Computed values

When H2O adsorbed on Ir(211) precovered with 1.6 (MeCp) per nm² (1.82 nm² cell) is calculated with r2SCAN+rVV10//rev-vdW-DF2 (remark: the same calculation in rev-vdW-DF2 missed its lab check on clean surfaces; the clean surface's cell may differ in width), the change in E_ads with respect to the pristine surface (positive = less strongly bound) is 0.10 eV.
We ran r2SCAN+rVV10 on an orthorhombic (Pca2_1) ZrO2(001) ferroelectric capacitor with W(110) electrodes at zero bias (8 cation planes thick, bcc W strained to fit the film, abrupt single-domain model, polarization counted from cubic fluorite, with 1 O removed for each outermost cation at its top interface, polarized away from the top interface) (remark: not checked against measurements) and found that its P⊥ (E = 0, mid-film structure, vs. cubic fluorite) is 60.3 μC cm⁻², its electric flux density D at mid-thickness of the film is 62.0 μC cm⁻², its mid-film strain along the film normal, referenced to bulk with identical in-plane lattice constants is -0.3 % and its average out-of-plane polar off-centering of cations relative to anions in the bulk is 0.29 Å.
We ran PBEsol on the point defect Ta_{Ga} in GaAs (gallium(III) arsenide) (q = +2) (remark: from a small supercell, whose images affect the defect strongly) and found that its diagonal element of the isotropic on-site force-constant matrix of Ta is 16.9 eV/Å².
We ran r2SCAN on substitutional O on the N site near the interface of Al0.25Ga0.75N grown pseudomorphically on GaN(0001) (3.4 Å into the Al0.25Ga0.75N from interface 1, the Ga face, (0001), of GaN against Al0.25Ga0.75N) (remark: one site in one model; shallow levels aren't counted) and found that its charge state with the lowest formation energy at every Fermi level in the GaN gap is 1 e.
We ran r2SCAN+rVV10 on a single rhodium atom on the (0001) face of osmium and found that its distance to the closest Os atom at the energetically most favorable site is 2.46 Å, its vertical adatom height in the most favourable adsorption site, referenced to the clean surface's outermost atom is 1.81 Å, its net Bader charge at the lowest-energy adsorption site is -0.15 e, its abs(ms) of the adatom from Hirshfeld partitioning, lowest-energy adsorption site is 0.00 μB and its energy in the hcp hollow less that in the fcc hollow is -0.469 eV.
When an ordered monolayer of the phosphonic acid C12H11O3P (R-PO(OH)2 → RPO3H* + ½ H2, R = biphenyl-4-yl) on pristine (111) facet of Rh (Γ = 3.22 molecules nm⁻², 1/cell) is calculated with optB88-vdW on rev-vdW-DF2 geometries (remark: this kind of calculation missed its lab check; such changes were mostly too negative; noisy by about 0.05 eV), the ΔWF upon coating is -1.31 eV.
When a Si atom (bonded to 4 O at 1.61 to 1.63 Å; 5.2 Å from the defect's centre; 1.4 Å into the amorphous SiO2 from the interface) at interstitial H (charge 0; spin moment 1 μB; 0.9 Å into the amorphous SiO2 from the interface) in a stack of SiO2 on Si0.75Ge0.25(001) biaxially strained to the Si lattice constant is calculated with HSE06 (remark: one small model of the interface; the alloy is an ordered stand-in), the ground-state IAO charge of Si is 1.83 e.
We ran PBEsol on random substitution of copper by germanium in Cu (copper) (Fm-3m) (c = 12.0/100 per lattice site) and found that its r.m.s. atomic displacement √⟨u²⟩ relative to the lattice sites is 0.07 Å and its max. principal strain vs. ideal crystal of equal volume, any cell, ±2 % points is 0.4 %.